First-principles data

According to WC, CoSiV (space group F-43m, cubic) has a calculated widest band gap in the vicinity of the Fermi level of 0.546 eV and a calculated ε(lowest unoccupied) − ε(highest occupied) of 0.546 eV.
According to GGA-PBEsol, a Ti<sub>Y</sub> center in F<sub>6</sub>ScY (space group Fm-3m, cubic) (site fraction 1/4) has a calculated widest band gap in the vicinity of the Fermi level of 5.234 eV and a calculated ε(lowest unoccupied) − ε(highest occupied) of 0.000 eV.